{"formula": "Bi2Te2O7", "sg": "C2/m", "xc": "DFT-PBEsol", "remark": "doubtful", "hole mass (harmonic mean over directions) [m_e]": 1.991}
{"formula": "SrMg2V2O8 (strontium magnesium vanadium oxide)", "sg": "R3m", "xc": "DFT-PBEsol", "remark": "doubtful", "hole mass (harmonic mean over directions) [m_e]": 1.928}